Task: estimate the r2SCAN meta-GGA result for ordered In0.5Ga0.5As0.25Sb0.75 (Pmm2) (+1% isotropic strain within the (100) plane).
Answer: longest distance from Ga to its first shell of neighbours 2.685 Å and strain normal to the (100) plane -0.598 %